First-principles data

crystal & space group & system & theory & force from third-order IFCs as % of that from second-order IFCs at classical thermal displacements & Γ$_{4ph}$ as a percentage of Γ$_{total}$ for heat-carrying phonons & tunnelling contribution as a percentage of thermal conductivity \\
\hline
BaGa$_2$O$_4$ (barium gallate) & Cc & for T = 600 K & DFT (r2SCAN) & 24 & 20 & 23 \\
YAlGeO5 & Pbam & at 300 K & DFT (r2SCAN) & 13 & 3 & 6 \\
Pt2Sn3 & P63/mmc & at 300 K & DFT (r2SCAN) & 22 & 14 & 6 \\
Zr2FeNiSb2 & R3m & at 600 K & DFT (r2SCAN) & 17 & 8 & 3 \\
As$_3$LaZn$_3$ & Pnma & for T = 300 K & DFT (r2SCAN) & 23 & 8 & 13 \\
Cu$_3$(AsO$_4$)$_2$ (copper arsenate) & P$\bar{1}$ & for T = 300 K & DFT (r2SCAN) & 17 & 13 & 4 \\
LiMgPO$_4$ (lithium magnesium phosphate) & Pnma & for T = 300 K & DFT (r2SCAN) & 13 & 11 & 10 \\
O$_3$PtSr & Cmcm & for T = 300 K & DFT (r2SCAN) & 14 & 5 & 1 \\
BaSeSrTe & R3m & for T = 600 K & r²SCAN+rVV10 & 27 & 20 & 5 \\
Cl$_2$NbSe$_2$ & P$\bar{1}$ & for T = 600 K & r²SCAN+rVV10 & 22 & 10 & 6 \\
O$_5$Sb$_2$Sr$_2$ & Pnma & for T = 300 K & DFT (r2SCAN) & 18 & 6 & 8 \\
Ba3TiS5 & I4/mcm & at 300 K & r²SCAN+rVV10 & 18 & 18 & 27 \\
LiAuF$_6$ (lithium hexafluoroaurate) & R$\bar{3}$ & for T = 300 K & DFT (r2SCAN) & 16 & 14 & 14 \\
CaMgO$_4$Sn & Imma & for T = 300 K & DFT (r2SCAN) & 16 & 3 & 6 \\
monazite lanthanum phosphate & - & for T = 600 K & DFT (r2SCAN) & 19 & 15 & 24 \\
AgNiIrF6 & P-31c & at 600 K & r²SCAN+U & 28 & 25 & 34 \\